{"formula": "Zr4TiHfN6", "sg": "P3m1, no. 156", "xc": "hybrid DFT (HSE06)", "computed band gap E_g [eV]": 0.0}
{"formula": "Lu3As2Bi", "sg": "P-3m1", "xc": "rev-vdW-DF2", "heat of formation [eV per atom]": -1.2}
{"formula": "CuAu-I GaAlAs2", "xc": "DFT (PBEsol)", "softest optical mode frequency at q = 0 (negative if unstable) [1/cm]": 83.32, "κ_l,avg (300 K) [W/m·K]": 37.08, "lattice thermal conductivity κ_⊥ (normal to c) at 300 K [W/m·K]": 38.09, "κ_l,avg (300 K, no isotope scattering) [W/m·K]": 37.58, "observed": "Al0.5Ga0.5As (alloy, F-43m): thermal conductivity 11 W/(m K) (alloy)"}
{"formula": "Zr2S3Te", "sg": "Pm, no. 6", "xc": "r²SCAN+D3(BJ)", "softest optical mode frequency at q = 0 (negative if unstable) [1/cm]": 71.90}
{"formula": "Sc2Ni3Pt", "sg": "R-3m", "xc": "hybrid DFT (HSE06)", "second-order elastic constant C33 [GPa]": 254.6, "second-order elastic constant C44 [GPa]": 61.44, "ν (Hill average)": 0.324, "longitudinal sound velocity v_l (polycrystalline) [km/s]": 5.305, "polycrystalline transverse sound velocity [km/s]": 2.706, "θ_D^el [K]": 371.0}
{"formula": "ScTaAl4", "sg": "F-43m, no. 216", "xc": "DFT (r2SCAN)", "heat of formation [eV per atom]": -0.4}
{"formula": "RbLi2BiBrCl5", "sg": "P1, no. 1", "xc": "DFT (PBEsol)", "VRH shear modulus G [GPa]": 6.93, "Young's modulus E in the Hill approximation [GPa]": 17.91, "highest Γ-point phonon frequency of the simulation cell [1/cm]": 291.6, "mixing energy relative to RbLi2BiCl6 and RbLi2BiBr6 in the R-3 structure [meV/atom]": -0.153, "ν (Hill average)": 0.292, "longitudinal sound velocity v_l (polycrystalline) [km/s]": 2.742}
{"formula": "GaIn4As3P2", "sg": "R3m", "xc": "HSEsol", "computed minimum vertical band gap [eV]": 0.580, "reciprocal of the direction-averaged inverse hole effective mass [m₀]": 0.117}